Calculations on a film, in (100) orientation, of ZrTiAg (about 9 Å thick, with Li for the outermost Ag) with PBEsol yield a density of states N(E) averaged over approximately EF ± 0.2 eV of 1.157 states/eV per atom, a spin polarization near EF of 6.96 % and a maximum spin magnetic moment on a single atom of 0.891 Bohr magnetons.
With PBEsol, we obtain for the (110) surface of Ti3NbRu4 (P4/mmm, tetragonal) (4.3 Å film) (remark: doubtful) a density of states N(E) averaged over approximately EF ± 0.2 eV of 0.725 states/eV per atom.
With r2SCAN+SOC, we obtain for VWSn (I4/mmm, tetragonal) a density of states N(E) averaged over approximately EF ± 0.2 eV of 0.857 states/eV per atom.
Calculations on the (100) surface of HfFeNiSi2 (I-4m2, tetragonal) (5.5 Å film) with HISS yield a density of states N(E) averaged over approximately EF ± 0.2 eV of 0.362 states/eV per atom, a spin polarization near EF of 26.35 % and a maximum spin magnetic moment on a single atom of 2.633 Bohr magnetons.
With vdW-DF-cx, we obtain for the (110) surface of VRuIrGa (F-43m, cubic) (4.2 Å film) a density of states N(E) averaged over approximately EF ± 0.2 eV of 0.624 states/eV per atom.
Calculations on La3B2N4 (Immm, orthorhombic) with N12 yield a density of states N(E) averaged over approximately EF ± 0.2 eV of 0.157 states/eV per atom.
With PBEsol, we obtain for Ti5Co4Al (P4/mmm) a density of states N(E) averaged over approximately EF ± 0.2 eV of 0.995 states/eV per atom, a spin polarization near EF of 13.60 %, a polycrystalline shear modulus in the Voigt-Reuss-Hill approximation of 53.65 GPa, a Young's modulus (Voigt–Reuss–Hill average) of 144.6 GPa, a single-crystal elastic constant C11 of 227.2 GPa and a single-crystal elastic constant C12 of 114.1 GPa.
With v2-sregTM, we obtain for a sheet of Ni5SiSe2 (I4/mmm) (3 layers) a density of states N(E) averaged over approximately EF ± 0.2 eV of 0.560 states/eV per atom.
Calculations on the (110) surface of Zr2CrZn (P4/mmm, tetragonal) (4.6 Å film) with r2SCAN yield a density of states N(E) averaged over approximately EF ± 0.2 eV of 0.746 states/eV per atom, a spin polarization near EF of -7.85 % and a maximum spin magnetic moment on a single atom of 3.356 Bohr magnetons.
With HSEsol+SOC, we obtain for the (10-10) surface of NbAu2 (P6/mmm) (4.0 Å film) a density of states N(E) averaged over approximately EF ± 0.2 eV of 1.068 states/eV per atom.
With HSE06, we obtain for the (11-20) surface of Au2Zn3 (P-3m1) (8.6 Å film) (remark: doubtful) a density of states N(E) averaged over approximately EF ± 0.2 eV of 0.262 states/eV per atom.
Calculations on the (001) surface of TiTe (Pnma, orthorhombic) (10.0 Å film) with HISS+SOC yield a density of states N(E) averaged over approximately EF ± 0.2 eV of 0.200 states/eV per atom.
With r2SCAN+SOC, we obtain for the (110) surface of TiRu5Si4 (P4/mmm) (8.3 Å film) a density of states N(E) averaged over approximately EF ± 0.2 eV of 0.396 states/eV per atom.
With HSE06, we obtain for the (100) surface of La4Cu2O (I4/mmm) (12.3 Å film) a density of states N(E) averaged over approximately EF ± 0.2 eV of 0.730 states/eV per atom.
With HISS+SOC, we obtain for the (100) surface of HfRuPtSi2 (I-4m2, tetragonal) (5.9 Å film) a density of states N(E) averaged over approximately EF ± 0.2 eV of 0.355 states/eV per atom.
Calculations on the (110) surface of Rh5Cu (C2/m, monoclinic) (13.6 Å film) with HSE06 yield a density of states N(E) averaged over approximately EF ± 0.2 eV of 0.942 states/eV per atom.